First-principles data

formula  symmetry  functional  bulk modulus [GPa]
ScNb2O6  P42/mnm  r2SCAN  213